[SCAN+rVV10] KAgCl3 in C2/c, monoclinic: energy relative to the R-3c structure = 42.53 meV/atom
[rigid-ion Morse (force field)] Sc2O3 in P-3m1: energy relative to the R-3c structure = 259.3 meV/atom